Simulation summary

NiAs-type SnCu, gold-for-copper substitution, 1-in-16 replacement / r²SCAN / cell parameter a 4.151 Å / lattice constant c 5.068 Å / mean dopant-site bond length (CN = 8) 2.750 Å / ΔV_atom/V_atom 1.552 %
RhNiSi₂ (rhodium nickel silicide) [P4mm], antimony-for-silicon substitution (next to 4 Ni, 2 Rh and 4 Si), 1-in-16 replacement / r²SCAN / N(E) within ~0.4 eV of EF 0.311 states/eV per atom
Zr-Ta-Ir compound ZrTaIr₂ [P4/mmm], (110)-oriented surface, film thickness 4.2 Å / r²SCAN / specific surface energy 2.25 J m-2
Cd₃S₂Te(101̄0) [P6₃mc], film thickness 7.4 Å / r2SCAN-L / calculated E_gap 1.19 eV
Al₅P₄As [Cm] / r²SCAN (remark: doubtful) / electron effective mass 0.32 m_0
SrCa2MgAu4 [R-3m] / rMS-RPBEl (remark: doubtful: it includes the strain energy of another functional's geometry) / formation enthalpy -0.65 eV atom⁻¹
Ti-Co-Ni-Zn compound TiCoNiZn [F4̄3m], platinum-for-cobalt substitution, 1-in-8 replacement / PBEsol / cell parameter a 5.790 Å / mean dopant-site bond length (CN = 8) 2.578 Å / ΔV_atom/V_atom 1.744 %
K₃NaFe₂O₈ (potassium sodium iron oxide) [P3̄m1], cobalt-for-iron substitution, 1-in-6 replacement / r²SCAN / cell parameter a 5.779 Å / lattice constant c 7.484 Å / ΔV_atom/V_atom 0.294 %
Ca-Zn-Ga-Al compound Ca₂ZnGa₄Al₃ [P4̄m2], silver-for-zinc substitution, 1-in-4 replacement / vdW-DF3-opt1 / N(E) within ~0.4 eV of EF 0.234 states/eV per atom
wurtzite InN [P63mc], Se substituting for In, 1 in 24 / vdW-DF-cx / calculated widest DOS gap near the Fermi level EF 0.263 eV / calculated highest occupied to lowest unoccupied eigenvalue gap 0.000 eV; vs experiment: undoped InN (P63mc): band gap 0.68 eV (300 K, direct)
La2Ir2AlGa2 [Cm] / PET-OMAD-S (machine-learned potential) / formation enthalpy -0.77 eV atom⁻¹
La-Mo-Ir compound LaMo₁₁Ir₄ [P1], widely separated impurity pair / MS1 (remark: doubtful: the cells may differ in a second way, such as a distortion that only some of them made, so their differences needn't come from the stated change) / N(E) within ~0.4 eV of EF 0.957 states/eV per atom
Pt-Ag-Cu compound Pt₃AgCu₈ [C2/m], (001)-oriented surface, film thickness 6.4 Å / r²SCAN / mean nearest-neighbour (NN) spacing 2.572 Å
MoCoGe₄ (molybdenum cobalt germanide) [Pmc2₁], (110)-oriented surface, film thickness 9.5 Å / PBEsol / specific surface energy 1.36 J m-2
CsAu2P [Cmcm] / HSE12s / calculated Eg (direct) 1.633 eV
2H-SnS₂, silver-for-tin substitution, 1-in-9 replacement / r2SCAN+rVV10 / cell parameter a 3.653 Å / lattice constant c 5.899 Å / mean dopant-site bond length (CN = 6) 2.525 Å / ΔV_atom/V_atom -1.530 %
CdSnPSb [P1], bismuth-for-tin substitution, 1-in-10 replacement / TM (remark: doubtful: it includes the strain energy of another functional's geometry) / substitutional energy 1.11 eV
SrSn₂Te₃ (strontium tin telluride) [P3̄m1] / GLLB-SC / directionally averaged hole effective mass (harmonic mean) 0.219 m_0
Nb-Sn compound NbSn [Cmcm] / MS-B86bl / calculated E_gap 0.00 eV
InAlPSb(112̄0) [P3m1], film thickness 4.2 Å / HISS / calculated Eg (direct) 2.575 eV
HfPTe(100) [Immm], film thickness 10.8 Å / r²SCAN / valence band maximum below the vacuum level 4.60 eV
CsSrBr₃ (cesium strontium bromide) [R3̄], neutral bromine vacancy, 30 atoms per supercell / LDA (remark: doubtful: a missing or small moment may come from starting with too little spin, or none) / total spin magnetic moment of the cell 0.000 Bohr magnetons / maximum local spin moment 0.000 Bohr magnetons
Y2IrGa3 [P63/mmc], (10-10) surface, 4.7 Å film / r²SCAN / electron work function 2.96 eV
Co-Pd-Ni compound Co₇Pd₂Ni [P3m1], copper-for-cobalt substitution (site 4 of 7), 14.3% Cu substitution / PBEsol / cell parameter a 2.552 Å / lattice constant c 20.40 Å / mean dopant-site bond length (CN = 12) 2.569 Å / ΔV_atom/V_atom 0.762 %